Calculated properties

[DFT-LDA] HfTaSi in No. 69, (110) facet, 4.5 Å thick film: mean density of states in a window of roughly ±0.2 eV centred on E_F = 0.738 states/eV per atom
[MACE-MPA-0 (machine-learned potential)] Al2NP in P3m1, neutral P-on-Al antisite (3-fold site), 36-atom cell, from the pure elements: E_form = 3.2 eV
[DFT (PBE)] B2 YAu in Pm-3m: formation energy per atom = -0.9 eV per atom
[GW (G₀W₀@PBE)] Na3LiBr4 in No. 215: computed band-gap energy = 7.0 eV
[PBE+D3] HgCd2S2Se in No. 156, (11-20) facet, 8.4 Å thick film (remark: doubtful: it includes the strain energy of another functional's geometry): γ_surf = 0.4 J/m²
[DFT (PBEsol)] Cd3AuP6 in No. 2: formation energy per atom = 0.0 eV per atom
[DFT (PBE)] ZrSi2O6 in No. 21: m_e* = 0.65 m_e
[r2SCAN meta-GGA] Ca3H2I4 in No. 139, (100) facet, 17.9 Å thick film: film thickness t from the outermost nuclear positions = 18.47 Å, shortest interatomic distance d_min = 2.134 Å
[PBE+D3(BJ)] α-quartz GeO2 in P3221, (0001) surface, 9.5 Å film: conduction band minimum below the vacuum level = 5.3 eV
[PBE0] β-quartz beryllium fluoride, Cu incorporated on the Be sublattice (Cu(Be)), on 1 of 9 sublattice sites: computed energy separation between the highest filled and lowest empty states = 5.803 eV, total spin magnetic moment of the cell = 1 μB, maximum local spin moment = 0.804 μB
[DFT (PBE)] AlInGa2Cu2O8 in Pm: formation energy per atom = -1.5 eV per atom
[PBE+D3(BJ)] Sb4SeTe5 in No. 10, two-dimensional crystal, 3-layer slab: conduction band minimum below the vacuum level = 4.4 eV
[DFT-LDA] SnGeSb4Te8 in No. 8 (remark: doubtful: it includes the strain energy of another functional's geometry): formation energy per atom = -0.1 eV per atom
[HSE06@PBE] GaAlN2, slab cut parallel to the (100) plane, approximately 10 Å in thickness, {11-20}-oriented with respect to the parent hexagonal axes: computed band-gap energy = 3.6 eV
[DFT-LDA] InGaN2 in No. 156, (11-20) facet, 8.3 Å thick film: conduction band minimum below the vacuum level = 4.9 eV
[HSE06@PBE] Mg2CdZnO4 in No. 99, (110) facet, 11.1 Å thick film: computed band-gap energy = 2.3 eV